Computed values

Al (No. 225), free-standing [110] NW (diameter 0.46 nm), 3 atoms per unit cell, T = 300 K, transport along the wire axis by PBEsol on rescaled r2SCAN geometries (remark: not checked against measurements) => ballistic Landauer conductance 4.98 G₀, specific ballistic conductance Gb/A 2.26 ×10¹⁵ S/m², Sharvin conductance per unit area relative to the bulk value 1.55, electrical conductivity normalized to the bulk value for the same constant relaxation time 0.931
the aqueous conversion of [Zn(C3H2O4)(OH)(H2O)3]⁻ (distorted trigonal bipyramidal, singlet, ligand bound by 1 carboxyl O) to [Zn(C3H2O4)(OH)(H2O)2]⁻ (tetrahedral, singlet, ligand bound by 1 carboxyl O), balanced by liquid water; ligand, in any protonation state: malonate by ωB97M-V/SMD//B3LYP-D4 with no outer waters (remark: not checked against measurements) => standard Gibbs free energy change at 25 °C -6.8 kJ mol⁻¹
wurtzite-structure AlN with 6.25% cation-site occupancy by zirconium and 2.08% charge-compensating metal-site vacancies, (0001) film, +1% biaxial strain, one Al44Zr3N48 SQS by r2SCAN+rVV10 => average Bader charge of Al 2.50 e, average Bader charge of Zr 2.32 e, average Bader charge of N -2.43 e
gas-phase reaction ScCp2(vinyl) → ScCp2 + vinyl by ωB97M-V//PBE0-D3(BJ) (remark: not checked against measurements) => BDE at 298 K 298.4 kJ mol⁻¹, ΔG_rxn at 298 K and 1 bar 243 kJ mol⁻¹, ΔG_rxn at 500 K and 1 bar 206 kJ mol⁻¹, ΔG_rxn at 700 K and 1 bar 169 kJ mol⁻¹
a Si dangling bond (backed by three N) near the interface of SiO2 on Si3N4 (model 2), 5.4 Å into the amorphous Si3N4 from interface 1, Fermi level at the VBM of amorphous Si3N4, against H2 molecules by HSE06 (remark: one site in one model; the defect moves or rebonds away from this site; not checked against measurements) => formation energy relative to the H-passivated site (q = -1) 2.70 eV
third intermediate in the aqueous cleavage of the Si-Sn bond of SiH3-SnH3 (a cluster model of SiGeSn) by F⁻, 3 further explicit waters, etchant at 1 mol/L, associative path; at this point: with the bond broken and a new group on the center by ωB97M-V/SMD//B3LYP-D4 => IAO atomic charge at the Si centre 1.06 e, intrinsic atomic orbital (IAO) charge of the departing tin -0.16 e
InGaZnO4 (amorphous, quench rate = 270 K/ps), O atom (bonded to 2 In and 1 Ga; to 2 In, 1 Ga and 1 Zn without the defect; 3.28 Å from the defect) at interstitial H (charge -1; as a hydroxyl; nearest metals Zn at 2.6 Å, Zn at 2.7 Å, Zn at 2.8 Å, In at 2.9 Å and In at 3.3 Å) by HSE06 on r2SCAN geometries (remark: such values missed their lab check; a learned potential made the glass; metals trap two of the electrons, and in HSE06 such forms are almost never as stable as charge +1; includes a lasting rearrangement of the glass) => electric quadrupole coupling constant C_Q of the O-17 nucleus 3.28 MHz
SiH2(NMe2)2 adsorbed on Si(100)-(2×1), with one H on each dimer atom, intact molecule, surface coverage 0.85 nm^-2 by ωB97M-V//r2SCAN+rVV10 (remark: not checked against measurements) => adsorption energy, defined as E(adsorbate/surface) − E(surface) − E(free adsorbate) -0.65 eV